Calculated properties

Task: estimate the RPBE//rev-vdW-DF2 result for an adlayer of NH2 on Si/Ti-terminated Ti5Si3(0001) (1.44 nm² cell) (remark: not checked against measurements; the surface itself rearranges; the program warned about an electronic state).
Answer: adlayer formation energy per adsorbate at 12.5/nm², with gaseous NH3 and H2 as reference states 0.20 eV

Q: What does RPBE//rev-vdW-DF2 give for C adlayer on θ-CuAl2(101) (Al/Cu termination) (1.41 nm² cell) (remark: not checked against measurements; the surface itself rearranges; lies above a mixture of thinner and denser layers in rev-vdW-DF2)?
A: The adlayer formation energy per adsorbate at 2.1/nm², with gaseous CH4 and H2 as reference states is 2.47 eV, the adlayer formation energy per adsorbate at 4.3/nm², with gaseous CH4 and H2 as reference states is 2.44 eV and the adlayer formation energy per adsorbate at 6.4/nm², with gaseous CH4 and H2 as reference states is 2.45 eV.

Q: What does rev-vdW-DF2 give for an adlayer of C2H5 on aluminum-terminated ZrAl3(110) with the D0₂₃ structure (1.47 nm² cell) (remark: not checked against measurements; the surface itself rearranges; at best metastable in rev-vdW-DF2; may be far too high, as forms that rebuild the surface were set aside)?
A: The adlayer formation energy per adsorbate at 8.8/nm², with gaseous CH4 and H2 as reference states is 1.60 eV and the adlayer formation energy per adsorbate at 10.2/nm², with gaseous CH4 and H2 as reference states is 1.86 eV.

Task: estimate the RPBE//rev-vdW-DF2 result for η2-CuAl(001) (Al/Cu-terminated, axes b < c < a) with an adlayer of H atoms (1.23 nm² cell) (remark: not checked against measurements; the surface itself rearranges; at best metastable in rev-vdW-DF2; may be far too high, as forms that rebuild the surface were set aside).
Answer: E_f per adsorbate at 23.5 nm⁻² (average, referenced to H2(g)) 0.24 eV

Q: What does r2SCAN+rVV10//rev-vdW-DF2 give for C2H5-covered Al/Ru-terminated RuAl(110) (1.01 nm² cell) (remark: not checked against measurements; a forced packing, past saturation; the slab's lower magnetic state isn't used)?
A: The adlayer formation energy per adsorbate at 9.9/nm², with gaseous CH4 and H2 as reference states is 2.00 eV.

Task: estimate the rev-vdW-DF2 result for CH3O-covered Co/Si-terminated CoSi2(110) (1.21 nm² cell) (remark: not checked against measurements; the surface itself rearranges; at best metastable in rev-vdW-DF2; lies above a mixture of thinner and denser layers in rev-vdW-DF2).
Answer: average formation energy per adsorbate at a coverage of 11.5 nm⁻², relative to gas-phase CH4, H2O and H2 0.78 eV

Q: What does RPBE//rev-vdW-DF2 give for an adlayer of NH on Ir(100) (1.19 nm² cell)?
A: The adlayer formation energy per adsorbate at 0.8/nm², with gaseous NH3 and H2 as reference states is 0.27 eV, the adlayer formation energy per adsorbate at 3.4/nm², with gaseous NH3 and H2 as reference states is 0.29 eV, the adlayer formation energy per adsorbate at 5.0/nm², with gaseous NH3 and H2 as reference states is 0.47 eV, the adlayer formation energy per adsorbate at 6.7/nm², with gaseous NH3 and H2 as reference states is 0.56 eV, the adlayer formation energy per adsorbate at 8.4/nm², with gaseous NH3 and H2 as reference states is 0.61 eV and the adlayer formation energy per adsorbate at 10.1/nm², with gaseous NH3 and H2 as reference states is 0.67 eV.

Task: estimate the optB88-vdW//rev-vdW-DF2 result for a layer of adsorbed CH2CHCH2 on aluminum-terminated NiAl (100) (1.0 nm² cell) (remark: not checked against measurements).
Answer: adlayer formation energy per adsorbate at 1.0/nm², with gaseous CH4 and H2 as reference states 1.21 eV, adlayer formation energy per adsorbate at 2.0/nm², with gaseous CH4 and H2 as reference states 1.27 eV, adlayer formation energy per adsorbate at 3.0/nm², with gaseous CH4 and H2 as reference states 1.35 eV, adlayer formation energy per adsorbate at 4.0/nm², with gaseous CH4 and H2 as reference states 1.44 eV, adlayer formation energy per adsorbate at 5.0/nm², with gaseous CH4 and H2 as reference states 1.82 eV and adlayer formation energy per adsorbate at 6.0/nm², with gaseous CH4 and H2 as reference states 2.16 eV